Computed values

formula; space group; system; method; result; measured
NaNdO2; I4_1/amd; -; r²SCAN; "calculated density 5.36 g/cm^3; decomposition energy (negative if stable) -96 meV/atom"; -
Pd6Ag5Sn; P2/m; -; r²SCAN; "calculated density 11.02 g/cm^3; decomposition energy (negative if stable) 19 meV/atom; cohesive energy per atom 3.71 eV/atom; total density of states (TDOS) at EF 0.22 per eV per atom"; -
ordered MgSn0.5Si0.5As2; I-4; -; r2SCAN+rVV10; "calculated density 4.08 g/cm^3; decomposition energy (negative if stable) 3 meV/atom; cohesive energy per atom 3.42 eV/atom"; -
Pb4GeTe5; R-3m; -; optB86b-vdW; "calculated density 7.79 g/cm^3; decomposition energy (negative if stable) 16 meV/atom"; -
lithium scandium bromide (Li3ScBr6); C2; -; r2SCAN+rVV10; "calculated density 3.74 g/cm^3; decomposition energy (negative if stable) 3 meV/atom; cohesive energy per atom 3.62 eV/atom"; -
Sc3SbSe2; P-3m1; -; r²SCAN; "calculated density 5.22 g/cm^3; cohesive energy per atom 4.85 eV/atom; total density of states (TDOS) at EF 0.515 per eV per atom"; -
LuPaTc2; Fm-3m; -; r²SCAN; "calculated density 12.97 g/cm^3; decomposition energy (negative if stable) 35 meV/atom; cohesive energy per atom 6.07 eV/atom; total density of states (TDOS) at EF 0.68 per eV per atom"; -
ordered MoTe1.5Se0.5; P6_3/mmc; -; r2SCAN+rVV10; "calculated density 7.37 g/cm^3; decomposition energy (negative if stable) 9 meV/atom; cohesive energy per atom 4.11 eV/atom"; -
RhSi2O(PO4)3; P321; -; r²SCAN; "calculated density 3.05 g/cm^3; decomposition energy (negative if stable) 6 meV/atom; cohesive energy per atom 5.60 eV/atom"; -
CsInI2; P2_1/m; -; r2SCAN+rVV10; "calculated density 4.61 g/cm^3; decomposition energy (negative if stable) 30 meV/atom; cohesive energy per atom 2.70 eV/atom"; -
copper(II) pyrovanadate (Cu2V2O7); Fdd2; -; r²SCAN; "calculated density 4.03 g/cm^3; decomposition energy (negative if stable) 8 meV/atom; cohesive energy per atom 5.25 eV/atom"; density 3.969 g/cm³ (α, single crystal, measured density)
Bi7RuSb24S48; Cm; -; r2SCAN+rVV10; "calculated density 5.05 g/cm^3; decomposition energy (negative if stable) 69 meV/atom; cohesive energy per atom 3.28 eV/atom; total density of states (TDOS) at EF 0.00 per eV per atom"; -
YCu4Si2; P4_2/mnm; -; r²SCAN; "calculated density 6.60 g/cm^3; decomposition energy (negative if stable) 55 meV/atom; cohesive energy per atom 4.54 eV/atom; total density of states (TDOS) at EF 0.32 per eV per atom"; -
PtSnTe; P213; -; r²SCAN; "calculated density 10.46 g/cm^3; decomposition energy (negative if stable) 14 meV/atom; cohesive energy per atom 4.29 eV/atom"; -
Ag16Sn7MoTe16Se8; Pm; without spin polarization; r2SCAN+rVV10; "calculated density 6.01 g/cm^3; cohesive energy per atom 3.10 eV/atom"; -
Ga2GeSe; I-42d; -; vdW-DF-cx; "calculated density 5.06 g/cm^3; decomposition energy (negative if stable) 13 meV/atom"; -